At the SCAN level, 3R-tantalum disulfide [R3m] shows a density of states N(E) averaged over approximately E_F ± 0.2 eV of 0.711 states/eV per atom and an average electron speed at the Fermi level of 2.832 10⁵ m/s. According to PBE+D3(BJ), a (001)-oriented surface of MgSiO3 (magnesium metasilicate) [C2/m] (11.1 Å film) has a valence band maximum below the vacuum level of 6.2 eV. At the r2SCAN level, a (11-20)-oriented ordered Ga0.5Al1.5O3 surface [R-3] (9.8 Å film) shows an average nearest-neighbor distance ⟨d_NN⟩ of 1.799 Å, a distance between the top and bottom atomic planes of the slab of 9.392 Å and a shortest nearest-neighbor distance of 1.690 Å. At the HSE06 level, Mg substituting for Na (6-fold site) in Na2FeO4 [Cmcm] (8.33% Mg) shows a theoretical maximum gap around the Fermi energy of 1.799 eV, a theoretical ε(lowest unoccupied) − ε(highest occupied) of 0.053 eV, a total magnetic moment per cell of 11 μB and a maximum local spin moment of 1.489 μB. According to PBEsol, a N_O center (site 1 of 5) in ordered Mg0.2Zn0.8O [Cm] (1 in 15) has a total magnetic moment per cell of 1 μB and a maximum local spin moment of 0.149 μB. According to HSE06@PBE, SiGe3N4O2 [P1] has a theoretical energy band gap of 4.6 eV. At the PBEsol level, a (010)-oriented ordered Sn0.5Ge0.5Te surface [Cm] (8.6 Å film) shows a conduction band minimum below the vacuum level of 4.1 eV. At the revPBE level, a Vac_H⁰ center in a sheet of LiOH (lithium hydroxide) (24-atom cell) (remark: doubtful) shows a valence band maximum below the vacuum level of 5.3 eV.